First-principles data

Crystal & Case & Method & Remark & Lower limit of log10 of the uptake rate on Ru(0001) over that on HfO2 (250 °C) & Lower limit of log10 of the uptake rate on Ru(0001) over that on HfO2 (350 °C) & Upper limit of log10 of the uptake rate on Ru(0001) over that on HfO2 (250 °C) & Upper limit of log10 of the uptake rate on Ru(0001) over that on HfO2 (350 °C) \\
\hline
clean Ru(0001) surface versus an a-HfO$_2$ surface with 6.7 OH groups per nm² & initial uptake of HfCl4 after the inhibitor diethyl disulfide (100 Pa; a full layer wherever it stays), at 10 Pa precursor & transition-state theory on rev-vdW-DF2//r²SCAN+rVV10 (no better than guessing on published processes) & this method missed its lab check on sticking probabilities; first steps on ideal surfaces, not a film's selectivity; one patch of a glass that a learned potential made; the limits are for a further step that takes 1 s or no time; this approach missed its lab check on selectivity; uptake on HfO2 may be too high; uptake on Ru(0001) is rough & -9.7 & -10.8 & -8.1 & -7.5 \\